DFT results

Compound; Symmetry; System; Theory; Remark; Result
ordered Cs0.5Rb0.5GeCl3; Pm, no. 6; uniaxial [100] strain of +1.6%; DFT (r2SCAN); doubtful; directional harmonic mean hole mass ⟨1/mh*⟩⁻¹ 2.344 m_0
Al2YScO6; P3m1, no. 156; -; MACE-MPA-0 (machine-learned potential); -; cell volume per atom 10.9 Å3/atom